Computed values

Task: estimate the BLYP result for Rh3Ca2Sb [R-3m, #166] (same cell size and shape as Ca2Rh3As).
Answer: density of states N(E) averaged over approximately EF ± 0.2 eV 0.564 states/eV per atom